- Be5Se2Te3 (space group I-4m2), at 12 GPa: sX-LDA calculated minimum direct band gap 1.881 eV
- Mg3ZnO4 (space group Imm2): HSE06 calculated minimum direct band gap 4.535 eV
- AlB2N3 (space group Imm2), at 4 GPa: MN15 calculated minimum direct band gap 6.499 eV
- Ga5Al3Sb4As4 (space group Amm2), -3% uniaxial strain along [100]: SCAN calculated minimum direct band gap 0.220 eV
- CsLiMgTe2 (space group C2/m): mTASK calculated minimum direct band gap 4.768 eV
- Zn2HgSe2Te (space group Cm): HSE06 calculated minimum direct band gap 0.323 eV, orientationally averaged effective hole mass (harmonic average) 0.154 m0
- chalcopyrite CuAlTe2, at 1 GPa: TASK calculated minimum direct band gap 2.226 eV; vs experiment: CuAlTe2 (I-42d) at ambient pressure: band gap 2.06 eV (approximate)
- Sn7STe6 (space group R-3m): HSE06 (remark: doubtful: the gap is so narrow that the bands may be crossed or inverted) calculated minimum direct band gap 0.155 eV
- MgCd2O3 (space group P-3m1), +1.5% biaxial strain in the (0001) plane: PBEsol+D3(BJ) calculated minimum direct band gap 0.597 eV
- BaHfSe3 (space group P-1): r2SCAN+rVV10+SOC calculated minimum direct band gap 0.388 eV
- AgBS2 (space group C2/c): LDA calculated minimum direct band gap 1.613 eV
- LuInGa2N4 (space group P3m1): HSE06 calculated minimum direct band gap 1.956 eV, orientationally averaged effective hole mass (harmonic average) 0.714 m0
- MgZnCdHgSe4 (space group I-4): GW (G0W0@r2SCAN) calculated minimum direct band gap 1.830 eV
- CaAl2O4 (space group P21/m): r2SCAN-L calculated minimum direct band gap 5.503 eV
- GaGe2Sb (space group I-42d): HSE06 (remark: doubtful) calculated minimum direct band gap 0.258 eV
- SrPb2O2I2 (space group C2/m), +3% biaxial strain in the (001) plane: DD-r2SCANH+SOC calculated minimum direct band gap 3.854 eV